Q: What does HSE06 ΔSCF on r2SCAN+rVV10 geometries give for an O atom (bonded to H and C) of intact adsorbed HCOOH on C-type (bixbyite) In2O3(111) without adsorbates (θ = 0.56 nm⁻²) (remark: not checked against measurements; at best metastable, as a reacted form is lower; a bond of the surface opens)?
A: The XPS chemical shift of O 1s vs. O bonded to H and C in the free HCOOH molecule is -3.62 eV.

Task: estimate the LAK ΔSCF on r2SCAN geometries result for an O atom (neighbours Ga at 1.85 Å (which has 4 O), Ga at 1.88 Å (5 O), Ga at 2.01 Å (5 O)) in amorphous Ga2O3 (defect-free, quenched sample 8) (remark: not checked against measurements; a learned potential made the glass).
Answer: EB(O 1s) − ⟨EB(O 1s, defect-free film)⟩ -0.09 eV